At the r2SCAN+rVV10 level, Cs2NbI2Cl4 (space group I4/mmm) shows a nearest-neighbour bond length d(Nb–Cl) of 2.42 Å, a nearest-neighbour bond length d(Nb–I) of 2.82 Å and a nearest-neighbour bond length d(Cs–Cl) of 3.77 Å. According to r2SCAN, the sodium iron selenide Na2FeSe2 (space group Ibam) has an energy above the convex hull of 1 meV per atom, a cohesive energy per atom of 3.35 eV atom⁻¹ and a calculated density of 3.75 g cm⁻³. At the HSE06 level, F6 Li1 Rb1 Se1 (space group P312) shows a calculated smallest direct band-gap energy Eg,dir of 5.83 eV and a calculated band gap with SOC of 5.61 eV. At the r2SCAN level, the Pt-Au compound Pt3Au5 (space group P2/m) shows an average Bader charge of Pt of -0.08 e and an average Bader charge of Au of 0.05 e.